Calculated properties

Pd₅AgP (palladium silver phosphide) (P4/mmm, no. 123), (112) surface plane / DFT-r2SCAN / work function Φ 4.92 eV
In₆WO₁₂ (indium tungsten oxide) (R3̄, no. 148), (213̄1) surface plane / r2SCAN+rVV10 (remark: perhaps lowered by a distortion) / specific surface energy 1.22 J m⁻²
Sr₂Bi₂Se₅ (strontium bismuth selenide) (P3̄m1, no. 164), (0001) surface plane / DFT-r2SCAN (remark: on (0001), next to Bi and Se) / kinetic barrier to dissociative adsorption of H₂ gas with the r2SCAN meta-GGA 1.486 eV / H₂ dissociated-state energy with the fragments next to each other (r2SCAN meta-GGA) 1.49 eV / DFT-r2SCAN transition-state energy for bond cleavage in H₂ 1.49 eV
Cu₁₅AuP₁₆N₃₂ (I4̄, no. 82) / DFT-r2SCAN / total magnetic moment per atom 0.00 μ_B/atom
Sc₃CO₂ (Immm, no. 71), (001) surface plane / DFT-r2SCAN / work function Φ 2.65 eV
La₅Sb₃ (lanthanum antimonide) (P6₃/mcm, no. 193), (112̄0) surface plane / r2SCAN+rVV10 / work function Φ 2.89 eV
Zr₄BN₂ (C2/m, no. 12) / r2SCAN+rVV10 / cell volume per atom 14.7 Å³/atom
Zr₆Ga₂C (zirconium gallium carbide) (P2₁/c, no. 14), dilute Yb dopant / DFT-r2SCAN / solution energy of Yb on the Zr site 0.76 eV / solution energy of Yb on the Zr site at saturation 0.76 eV / change in supercell volume on replacing one zirconium atom with ytterbium 5.7 Å³